Simulation summary

elementary step CCC* → C2* + C* on CoSi<sub>2</sub>(111) with Si termination by r²SCAN+rVV10//rev-vdW-DF2 (remark: the same calculation in rev-vdW-DF2 missed its lab check; the surface itself rearranges) → activation energy (E<sub>a</sub>) relative to the adsorbed reactant state 0.82 eV
the reaction CHCC* → CCC* + H* on Mo(111) by optB88-vdW//rev-vdW-DF2 (remark: the same calculation in rev-vdW-DF2 missed its lab check) → activation energy (E<sub>a</sub>) relative to the adsorbed reactant state 1.30 eV
SiBrCl<sub>2</sub>_ads → SiBrCl_ads + Cl_ads on silicon-terminated tetragonal MoSi<sub>2</sub>(112) by rev-vdW-DF2 (remark: this method missed its lab check; the saddle is mainly another motion than the bond's breaking) → activation energy (E<sub>a</sub>) relative to the adsorbed reactant state 0.16 eV
the reaction Al(C2H5)(acac)* → Al(C2H5)* + acac* on Al/Ir-terminated IrAl(110), acac: acetylacetonate by optB88-vdW//rev-vdW-DF2 (remark: the same calculation in rev-vdW-DF2 missed its lab check; the saddle has no imaginary mode on a rigid slab; the surface itself rearranges; a much lower path may exist) → activation energy (E<sub>a</sub>) relative to the adsorbed reactant state 1.28 eV
reaction CN* → C* + N* on Al-terminated Al<sub>3</sub>Ta(110) by rev-vdW-DF2 (remark: this method missed its lab check) → activation energy (E<sub>a</sub>) relative to the adsorbed reactant state 1.44 eV
C<sub>2</sub>H<sub>6</sub>(a) → C<sub>2</sub>H<sub>5</sub>(a) + H(a) on the Al-terminated (100) face of RuAl by RPBE//rev-vdW-DF2 → activation energy (E<sub>a</sub>) relative to the adsorbed reactant state 1.71 eV, transition-state energy referenced to the vapour-phase reactant 1.79 eV
decomposition SiHCl<sub>3</sub>* → SiHCl<sub>2</sub>* + Cl* over MnP-structured RhSi (011), Si termination, axes b < a < c by rev-vdW-DF2 (remark: this method missed its lab check; the path may rise further; only an estimate, as no saddle converged) → activation energy (E<sub>a</sub>) relative to the adsorbed reactant state 0.16 eV, transition-state energy referenced to the vapour-phase reactant -0.34 eV
dissociation of adsorbed Al(CH<sub>3</sub>)Cl<sub>2</sub> into adsorbed Al(CH<sub>3</sub>)Cl and Cl on Rh(211) by r²SCAN+rVV10//rev-vdW-DF2 (remark: the same calculation in rev-vdW-DF2 missed its lab check; the slab's lower magnetic state isn't used) → activation energy (E<sub>a</sub>) relative to the adsorbed reactant state 0.05 eV, transition-state energy referenced to the vapour-phase reactant -3.25 eV